| crystal | case | theory | remark | result |
|---|---|---|---|---|
| reaction Ni(iPr-dad)2* → Ni(CH3CH(CH3)NCHCHNC(CH3)CH3)(iPr-dad)* + H* on Al/Ni-terminated NiAl(110) precovered with 7.3 CH3 per nm² | 1.64 nm² cell, iPr-dad: 1,4-diisopropyl-1,4-diazabutadiene | optB88-vdW//rev-vdW-DF2 | the same calculation in rev-vdW-DF2 missed its lab check on clean surfaces' barriers; the barrier may be too high, as the path starts above the reactants' lowest state | activation energy from the adsorbed reactant 1.30 eV; E<sub>a</sub>,app (from the gas-phase reactant) 0.24 eV; difference in gas-referenced transition-state energy between the covered and clean surfaces (covered − clean) 0.99 eV |
| bond scission in CH<sub>3</sub>CH<sub>2</sub>CH<sub>2</sub>CH* yielding CH<sub>3</sub>CH<sub>2</sub>CH<sub>2</sub>C* + H* on hexagonal MoSi<sub>2</sub>(10-11) terminated by Si atoms | - | rev-vdW-DF2 | this method missed its lab check | activation energy from the adsorbed reactant 0.78 eV |
| AlH(CH<sub>3</sub>)<sub>2</sub>Cl_ads → AlH(CH<sub>3</sub>)<sub>2</sub>_ads + Cl_ads on aluminum-terminated Ni<sub>2</sub>Al<sub>3</sub>(10-11) | - | rev-vdW-DF2 | this method missed its lab check; an earlier saddle may be higher | activation energy from the adsorbed reactant 0.09 eV |
| reaction HF* → F* + H* on Al-terminated D023-ZrAl<sub>3</sub>(110) | - | r²SCAN+rVV10//rev-vdW-DF2 | the same calculation in rev-vdW-DF2 missed its lab check | activation energy from the adsorbed reactant 0.10 eV; E<sub>a</sub>,app (from the gas-phase reactant) -0.22 eV |